monoclinic hafnium dioxide, tantalum atom occupying a hafnium lattice site next to a strontium atom occupying a hafnium lattice site (Ta_Hf–Sr_Hf), charge -2, spin 1/2, about C1 symmetry, nucleus: Hf with 7 O at 2.07 to 2.26 Å, 3.41 Å from the atom with the most spin / HSE06 (remark: hardly checked against measurements for such a metal; the isotropic part lacks core polarization) / ¹⁷⁷Hf Fermi contact hyperfine interaction: 8.02 MHz / dipolar ¹⁷⁷Hf hyperfine coupling constant T (A∥ = a_iso + 2T): 0.29 MHz
TiN(001)/a-HfO2/TiN(001) MIM structure, Hf atom (bonded to 1 H at 1.99 Å, 5 O at 2.07 to 2.31 Å and 1 N at 2.34 Å; bonded to the added H; 2.4 Å into the amorphous HfO2 from the electrode's outer plane) at interstitial H (1.6 Å into the amorphous HfO2 from the electrode's outer plane) in a stack / r²SCAN ΔSCF (remark: atoms' shifts narrowly missed their lab check; one small model of the interface; the stack has a lower, rebuilt form; includes a wider rearrangement of the stack; atoms move off their sites; a final state screened by an electron from the metal, up to 1 eV under the poorly screened one; the oxide's binding energies are probably too high) / EB^F(Hf 4f, solid) − EB^V(Hf 4f, HfF4 gas): -8.36 eV
TiN (space group Fm-3m), ordered alloy with Mo on 1 of 8 Ti sites, neutral Ti7MoN8 cell of symmetry Fm-3m, in tension along [100], other stresses relaxed / GGA-PBEsol (remark: not checked against measurements; earlier instabilities weren't tested; the pure host has one before its peak) / ideal tensile strength (ITS, first local maximum in true stress): 35.3 GPa / ε_eng at peak tensile stress: 15 %
α-cristobalite SiO2(101) with 4.9 single silanols per nm², reaction O-As(OEt)2* + Sb(SiMe3)3 → O-As(OEt)(Sb(SiMe3)2)* + SiMe3(OEt) (ligand swap with a co-reactant; following O-H* + As(OEt)3 → O-As(OEt)2* + EtOH; the grafted As is bonded to one O of the surface), 1.63 nm² cell / r²SCAN+rVV10 / As-Sb bond length of the newly formed bond in the product: 2.68 Å
single Hf_Sc defect 4.8 Å beneath the Sc-terminated ScSi(010) surface, axes c < a < b / RPBE on rescaled rev-vdW-DF2 geometries (remark: the same calculation in rev-vdW-DF2 missed its lab check on pure metals; run without spin, though it may be magnetic) / Hf_Sc defect formation energy with chemical potentials from solid Hf and solid Sc: 0.12 eV
Co substituting for Ni at the Σ9 (221)[1-10] symmetric tilt grain boundary in CsCl-type NiAl, 1.35 solute atoms per nm² / r²SCAN + Landauer transport (remark: this method missed its lab check on pure metals' clean boundaries; a lower structure may exist; the solute hardly binds there; the solute's site lies off the boundary plane; what a magnetic solute adds depends strongly on the functional; the functionals differ on the solute's moment; may not be converged) / solute-induced increase in specific grain boundary resistance: -0.010 fΩ m² / AR: 1.11 fΩ m² / mean electron reflectance: 54.0 % / Landauer G/A: 0.4876 ×10¹⁵ S/m²
amorphous In-Zn-O with In:Zn = 1:2, Zn atom (bonded to 4 O; 3.43 Å from the defect) at interstitial H (charge +1; as a hydroxyl; nearest metals Zn at 2.2 Å, In at 2.5 Å, In at 2.7 Å, Zn at 2.8 Å and Zn at 2.9 Å) / r²SCAN (remark: such values missed their lab check; a learned potential made the glass) / ⁶⁷Zn C_Q: -13.6 MHz / asymmetry parameter of the nuclear quadrupole interaction: 0.43
gallium(III) arsenide, nitrogen atom occupying an arsenic lattice site next to a beryllium atom occupying a gallium lattice site (N_As–Be_Ga), q = -1 / r²SCAN (remark: such values missed their lab check; one k-point can split like atoms by about 0.3 eV) / initial-state As 3d BE shift vs. the perfect crystal (avg. of 3 atoms, 3.0 Å from defect center): -0.51 eV / initial-state As 3d BE shift vs. the perfect crystal (avg. of 6 atoms, 4.0 Å from defect center): -0.22 eV / initial-state As 3d BE shift vs. the perfect crystal (avg. of 2 atoms, 4.7 Å from defect center): -0.17 eV
amorphous In-Ga-Zn-O (In:Ga:Zn = 2:1:1), Zn atom (neighbours O at 1.98, 2.01, 2.08 and 2.12 Å; H at 1.68 Å; nearest metal Zn at 2.74 Å; 1.68 Å from the defect) at an O vacancy holding one H (charge -1; as H on metal; the missing O was bonded to 1 In, 1 Ga and 1 Zn; nearest metals Ga at 1.5 Å, In at 1.9 Å, Zn at 2.4 Å, Ga at 3.4 Å and Ga at 3.6 Å) / r²SCAN (remark: such values missed their lab check; a learned potential made the glass; it may ionize in a larger cell; metals trap two of the electrons, and in HSE06 such forms are almost never as stable as charge +1) / ⁶⁷Zn C_Q: 11.6 MHz / asymmetry parameter of the nuclear quadrupole interaction: 0.66
C2H4* on Al-terminated D0₂₃ (tI16) ZrAl3(110) / detailed balance with unit sticking on r²SCAN+rVV10//rev-vdW-DF2 (remark: the same calculation in rev-vdW-DF2 missed its lab check on binding energies) / log10(kd/s⁻¹) for desorption at 200 °C: 5.6 / log10(kd/s⁻¹) for desorption at 300 °C: 7.5 / log10(kd/s⁻¹) for desorption at 400 °C: 8.8
the reaction MoP(PF3)2* → MoP(PF3)* + PF3* on Mo/N-terminated β-Mo2N(001) / RPBE//rev-vdW-DF2 (remark: the barrier may be too low, as DFT didn't follow the whole path) / Ea from the adsorbed reactant: 1.33 eV
Si(100)-(2×1), with one H on each dimer atom, reaction Si-H* + VOCl3 → Si-VOCl2* + HCl (ligand exchange on a hydrogen-ended surface), 1.18 nm² cell / rev-vdW-DF2//r²SCAN+rVV10 (remark: not checked against measurements; includes a rearrangement after desorption) / energy cost of desorbing the gaseous product from the surface: -0.24 eV
wurtzite-type AlN with zinc substituted on 12.5% and tungsten on 4.17% of the cation sites, cell relaxed to zero stress, single Al40Zn6W2N48 SQS, all units switched together via the layered hexagonal phase / GGA-PBEsol (remark: the same calculation in r2SCAN+rVV10 missed its lab check; real films switch at far lower fields) / intrinsic coercive field from the maximum slope of the switching path, forward: 20.8 MV/cm / Ec (intrinsic, max. path slope, backward): 20.8 MV/cm
the reaction CH3CH2OH* → CH3CH2O* + H* on Rh(111) precovered with 3.0 CH2CHCH2 per nm², 1.01 nm² cell / harmonic transition-state theory on r²SCAN+rVV10//rev-vdW-DF2 (remark: the same calculation in rev-vdW-DF2 missed its lab check on clean surfaces' barriers; any barrier to entering the layer is left out; the slab's lower magnetic state isn't used) / log10 of the probability of reaction per impinging gas molecule at 300 °C, provided the layer does not block it: -1.4
amorphous In-Ga-Zn-O (In:Ga:Zn = 2:1:3), O atom (bonded to 2 In and 1 Ga; 3.91 Å from the defect) at interstitial H (charge -1; as a hydroxyl; nearest metals Zn at 2.3 Å, Zn at 2.4 Å, Zn at 2.5 Å, Zn at 2.6 Å and In at 2.8 Å) / HSE06 on r²SCAN geometries (remark: such values missed their lab check; a learned potential made the glass; metals trap two of the electrons, and in HSE06 such forms are almost never as stable as charge +1; includes a lasting rearrangement of the glass) / ¹⁷O quadrupole coupling constant (C_Q): 4.69 MHz
MgSiO3 (amorphous), reaction Si-O + HCl → Si-Cl + H-O of one molecule with one Si-O bond, one scissile bond (1.63 Å, chosen for a low TS), attacked Si center bound to 4 O, leaving-group O to 1 Si and 2 Mg at 113° and 127° to the scissile bond / r²SCAN+rVV10 (remark: this method missed its lab check on reaction energies; a learned potential made the glass; other bonds change too; the search is unsure in glasses with a metal; the molecule falls apart with no barrier; the attacked bond doesn't fully break) / energy change on reaction, starting from the free gas and the gas-free glass (negative when favoured): 0.23 eV